Computed values

Task: estimate the r²SCAN on r²SCAN+rVV10 geometries result for a C atom (bonded to 3 H and C; one of 2 alike) of intact adsorbed iPrOH on hydroxylated monoclinic HfO2(-111), with 2.3 terminal OH, 2.3 bridging OH and 2.3 H2O per nm² (coverage 0.76 per nm²).
Answer: ground-state QTAIM charge of C 0.01 e, q_Bader(C) with the core hole (hole charge included) -1.10 e and increase in the adsorbate's Bader electron population with the core hole (an overestimate of the charge transfer) 0.09